First-principles data

Q: What does B3LYP-D4/C-PCM with 12 explicit outer waters give for aqueous [TaO(C3H2O4)(OH)2(H2O)]⁻ (octahedral, singlet, ligand bound by 2 carboxyl O; ligand, in any protonation state: malonate)?
A: The average Ta–O(carboxyl) bond length is 2.099 Å, the mean Ta=O distance is 1.775 Å, the average Ta–OH bond length is 1.965 Å, the mean tantalum–oxygen distance for inner-sphere water ligands is 2.378 Å, the number of hydrogen bonds accepted from the solute by outer-shell water molecules is 4 and the no. of H-bonds accepted from outer H₂O is 8.

Q: What does B3LYP-D4/C-PCM with 12 explicit outer waters give for [Ta(C$_3$H$_2$O$_4$)(OH)$_3$(H$_2$O)](aq) (octahedral, singlet, ligand bound by 2 carboxyl O; ligand, in any protonation state: malonate)?
A: The average Ta–O(carboxyl) bond length is 2.059 Å, the average Ta–OH bond length is 1.918 Å, the mean tantalum–oxygen distance for inner-sphere water ligands is 2.209 Å, the number of hydrogen bonds accepted from the solute by outer-shell water molecules is 5 and the no. of H-bonds accepted from outer H₂O is 6.